compound  space group  functional  result
rhombohedral Cd$_{4}$BeS$_{4}$Se  R3m  PBEsol  θ$_{D}$ from elastic constants 212.3 K
monoclinic BaMgYWO$_{6}$  Cm  MACE-MPA-0 (machine-learned potential)  lowest Γ-point phonon frequency excluding acoustic modes (imaginary reported as negative) 100.7 1/cm